Simulation summary

Cu2Sc3GaO8 in R-3m; r2SCAN (remark: doubtful); D(E) averaged from about 0.4 eV below to about 0.4 eV above EF 0.211 states/eV per atom; spin polarisation of the electronic states near the Fermi level -94.36 %
RuCoIrPtSi8 in Pmm2, +2.4% biaxial strain in (001), no Poisson relaxation; PBE; D(E) averaged from about 0.4 eV below to about 0.4 eV above EF 0.365 states/eV per atom
TaW2Mo in C2/m, C2/m chemical order, 44% hetero-pairs; LDA; D(E) averaged from about 0.4 eV below to about 0.4 eV above EF 0.452 states/eV per atom
Hf2VC3 in P2/m; r2SCAN; D(E) averaged from about 0.4 eV below to about 0.4 eV above EF 0.319 states/eV per atom
monoclinic Nb6C5, uniaxial strain ∥ [100]: +2.4%; PBEsol; D(E) averaged from about 0.4 eV below to about 0.4 eV above EF 0.353 states/eV per atom
Fe2Ni3Zn in P4/mmm; PBEsol (remark: doubtful); D(E) averaged from about 0.4 eV below to about 0.4 eV above EF 0.702 states/eV per atom; spin polarisation of the electronic states near the Fermi level -29.81 %
MoO2 (molybdenum dioxide) in I4_1md; PBE; D(E) averaged from about 0.4 eV below to about 0.4 eV above EF 0.283 states/eV per atom
PdAu5Al6 in C2/m; LDA; D(E) averaged from about 0.4 eV below to about 0.4 eV above EF 0.253 states/eV per atom
Ta2HfNbCo6Al2 in P3m1; PBE; D(E) averaged from about 0.4 eV below to about 0.4 eV above EF 1.196 states/eV per atom
NiPdIn2 in C2/m, with the lattice vectors of NiAuIn2; PBE; D(E) averaged from about 0.4 eV below to about 0.4 eV above EF 0.474 states/eV per atom
Pb4Mn4PAs3 in Pmm2, with the lattice vectors of Na4Mn4PAs3; r2SCAN; D(E) averaged from about 0.4 eV below to about 0.4 eV above EF 0.517 states/eV per atom; maximum local spin moment 3.365 μ_B
Sn2Ge3Si7 in Cm, +3% strain along the [001] axis, no transverse cell relaxation; LDA; D(E) averaged from about 0.4 eV below to about 0.4 eV above EF 0.177 states/eV per atom
Ti5V3Si8 in Cmmm, uniaxial strain ∥ [001]: +1%; LDA; D(E) averaged from about 0.4 eV below to about 0.4 eV above EF 0.724 states/eV per atom
Au3In5Sn3Sb in Amm2, +1.5% biaxial strain in (001), no Poisson relaxation; PBEsol; D(E) averaged from about 0.4 eV below to about 0.4 eV above EF 0.445 states/eV per atom; elastic strain energy 4.493 meV atom⁻¹; average in-plane stress (tensile positive) 1.843 GPa
MoRu11 in R32; PBEsol; D(E) averaged from about 0.4 eV below to about 0.4 eV above EF 0.891 states/eV per atom
TaNbC2 in Ama2; PBE; D(E) averaged from about 0.4 eV below to about 0.4 eV above EF 0.763 states/eV per atom; ΔE relative to the P-6m2 ordered structure (25% unlike pairs) -0.079 meV atom⁻¹
LaMn2Li3 in P6/mmm; PBEsol; D(E) averaged from about 0.4 eV below to about 0.4 eV above EF 0.795 states/eV per atom; maximum local spin moment 3.352 μ_B
AgCuO4 in Imma, +2% strain along the [010] axis, no transverse cell relaxation; PBE; D(E) averaged from about 0.4 eV below to about 0.4 eV above EF 0.720 states/eV per atom; spin polarisation of the electronic states near the Fermi level -3.17 %; maximum local spin moment 0.065 μ_B; elastic strain energy 1.807 meV atom⁻¹; uniaxial tensile stress (negative in compression) 2.395 GPa
W2TiMoSe8 in Pmm2, +2% isotropic strain within the (010) plane; PBE; D(E) averaged from about 0.4 eV below to about 0.4 eV above EF 0.301 states/eV per atom
TaNb2MoCo8 in R3m; PBEsol; D(E) averaged from about 0.4 eV below to about 0.4 eV above EF 1.481 states/eV per atom; spin polarisation of the electronic states near the Fermi level -1.93 %; maximum local spin moment 0.106 μ_B
TaSiC2 in P3m1; PBEsol; D(E) averaged from about 0.4 eV below to about 0.4 eV above EF 0.315 states/eV per atom
spinel V3O4; AM05; D(E) averaged from about 0.4 eV below to about 0.4 eV above EF 0.868 states/eV per atom; spin polarisation of the electronic states near the Fermi level 37.39 %; maximum local spin moment 1.639 μ_B
Ru2CoNiSi8 in C2/m, +2% biaxial strain in the (001) plane, other dimensions held; LDA; D(E) averaged from about 0.4 eV below to about 0.4 eV above EF 0.265 states/eV per atom
Ba5Bi3 in P6_3/mcm, uniaxial strain ∥ [1-100]: -1%; PBEsol (remark: doubtful); D(E) averaged from about 0.4 eV below to about 0.4 eV above EF 0.436 states/eV per atom